Calculated properties

## monolayer CdCl2 stacked on monolayer HfSSe
r2SCAN+rVV10 with HSE06 band edges results
remark: this method failed a lab check: barrier for holes
valence-band offset (bottom layer minus the top layer): 2.71 eV

## GaSb (100) covered by WSi2
r2SCAN with HSE06 band edges results
remark: this method failed a lab check: a barrier's change between two contacts on one III–V crystal; this method failed a lab check: a barrier's change between two nitrides or other such compounds on Si or Ge
Schottky barrier Φ_n: 0.402 eV
Schottky barrier Φ_p: 0.135 eV

## hexagonal CdS (11-20)/BaF2 (111)
r2SCAN+rVV10 results
separation work: 0.383 J/m²
shortest distance across the interface: 2.20 Å
dipole potential step across the interface: 0.804 eV

## ZrB12 (111)/Mg4Ta2O9 (0001)
r2SCAN+rVV10 results
remark: this method failed a lab check: work of separation
separation work: 1.20 J/m²

## ZrIr3 (100)/InN (10-10)
r2SCAN+rVV10 results
shortest distance across the interface: 2.08 Å
dipole potential step across the interface: 0.217 eV

## TaOsSe4 homobilayer
r2SCAN+rVV10 results
normal stiffness: 58.0 GPa/nm
interlayer shear stiffness: 19.6 GPa/nm
vdW gap between facing atomic planes: 2.70 Å

## Fd-3m MgAl2O4(110) on Fm-3m BaO(100), fit 2
r2SCAN+rVV10 with HSE06 band edges results
valence-band offset (film minus the substrate): -2.52 eV
conduction-band offset (film minus the substrate): 1.52 eV

## film of RuAl (100) on InGaO3 (11-20)
r2SCAN+rVV10 with HSE06 band edges results
remark: this method failed a lab check: a barrier's change between two metals on one substrate
Schottky barrier Φ_n: 0.237 eV
Schottky barrier Φ_p: 3.06 eV

## Nb4O5 (Cmmm, no. 65), partner: Al(001)
r²SCAN results
W_adh with Al(001) (DFT, r²SCAN): 1.21 J/m²

## ZrN (100)/NaF (100), coincidence cell 2
r2SCAN+rVV10 results
shortest distance across the interface: 2.71 Å
dipole potential step across the interface: 1.25 eV

## ScZr3Sb2 (I4mm)
r²SCAN results
volumetric mass density: 6.82 g/cm3
formation energy ΔE_cp relative to the most competing phases: 3 meV/atom
cohesion energy: 5.16 eV per atom
N(E_F): 0.92 per eV per atom

## Al2O3/NbTl interface
r2SCAN with HSE06 band edges results
remark: a learned potential made the glass; doubtful
Schottky barrier Φ_p: 4.08 eV

## Hf5Te4 (110)/cubic TaN (100)
r2SCAN+rVV10 results
separation work: 1.31 J/m²
shortest distance across the interface: 2.20 Å
work function difference (film minus the substrate): 0.428 eV

## NiSi2 (110)/V2Se9 (110)
r2SCAN+rVV10 results
shortest distance across the interface: 2.28 Å
dipole potential step across the interface: 0.00612 eV

## monolayer MoSe2 stacked on monolayer GaSe
r2SCAN+rVV10 with HSE06 band edges results
remark: this method failed a lab check: barrier for holes
valence-band offset (bottom layer minus the top layer): -0.726 eV

## CdZnTe2 (100) [zincblende (110)]/Ca4Sb2O (001)
r2SCAN+rVV10 results
separation work: 0.424 J/m²
shortest distance across the interface: 2.93 Å
dipole potential step across the interface: 0.850 eV

## SrTiO3 (110)/Cs2PtC2 (10-10)
r2SCAN+rVV10 results
separation work: 0.402 J/m²
shortest distance across the interface: 2.89 Å
dipole potential step across the interface: 2.03 eV

## film of VN (100) on CsS (011), coincidence cell 2
r2SCAN+rVV10 with HSE06 band edges results
remark: this method failed a lab check: a barrier's change between two metals on one substrate
Schottky barrier Φ_n: 1.46 eV
Schottky barrier Φ_p: 1.24 eV

## Pt (100)/AcOBr (001)
r2SCAN+rVV10 results
remark: this method failed a lab check: work of separation
separation work: 0.689 J/m²

## RaGeS3 (P21/c, no. 14)
an estimate of the branch point (r2SCAN+rVV10) results
branch-point energy relative to the valence band maximum: 1.59 eV

## cubic HfO2 (110)/BaTiF6 (01-12)
r2SCAN+rVV10 results
separation work: 2.03 J/m²
shortest distance across the interface: 1.78 Å
dipole potential step across the interface: 0.528 eV

## junction between In0.1875Al0.1875Ga0.625As and CdS on In0.1875Al0.1875Ga0.625As(110)
HSE06+SOC results
remark: this method failed a lab check: barrier for electrons
conduction-band offset (second layer minus the first layer): -0.432 eV

## junction between Si0.125Ge0.875 and Si0.59375Ge0.40625 on Si(001)
HSE06+SOC results
conduction-band offset (second layer minus the first layer): -0.194 eV
valence-band offset (first layer minus the second layer): 0.491 eV
calculated energy gap of the first layer: 0.534 eV
calculated energy gap of the second layer: 0.831 eV

## Al (111)/Mg4Ta2O9 (0001)
r2SCAN+rVV10 results
shortest distance across the interface: 1.82 Å
dipole potential step across the interface: 0.729 eV

## GaAs (110) covered by MgSe (100)
r2SCAN+rVV10 with HSE06 band edges results
valence-band offset (film minus the substrate): -1.25 eV
conduction-band offset (film minus the substrate): -0.0156 eV

## t-ZrO2 (001)/NaHF2 (01-12)
r2SCAN+rVV10 results
separation work: 0.669 J/m²
shortest distance across the interface: 2.22 Å
dipole potential step across the interface: 2.48 eV

## t-ZrO2 (001)/MgAl2O4 (100)
r2SCAN+rVV10 results
shortest distance across the interface: 1.81 Å

## CdCl2 (0001) covered by Ta3N5 (001)
r2SCAN+rVV10 with HSE06 band edges results
valence-band offset (film minus the substrate): 4.07 eV
conduction-band offset (film minus the substrate): 1.45 eV

## Co2MnGe (100)/LaCuOSe (102)
r2SCAN+rVV10 results
shortest distance across the interface: 1.91 Å
dipole potential step across the interface: 0.954 eV

## Fm-3m Cs2TeCl6(110) on Pm-3m BaSnO3(110)
r2SCAN+rVV10 with HSE06 band edges results
valence-band offset (film minus the substrate): 0.914 eV
conduction-band offset (film minus the substrate): 1.52 eV

## NbSe2 (0001)/Cs2P3 (001)
r2SCAN+rVV10 results
shortest distance across the interface: 3.44 Å
dipole potential step across the interface: 4.24 eV

## ordered AgGa0.5Al0.5S2 (I-4, no. 82)
r²SCAN results
net spin moment: 0.00 μB/atom